First-principles data

We ran PBEsol on the (102) surface of Sc2GaGeO2 (P4/mmm) and found that its specific surface energy is 1.01 J/m2.
We ran r²SCAN on the (20-21) surface of Li2CoSi3 (P63/mmc) (no spin) and found that its specific surface energy is 1.21 J/m2.